DFT results

[PBEsol] Ti-Ta-Cu compound Ti2TaCu3 in P2/m: mean bond length between the Cu site and its 12 nearest neighbours = 2.704 Å
[r²SCAN+D3(BJ)] In4SnO8 in C2/m: ΔHf = -1.80 eV atom⁻¹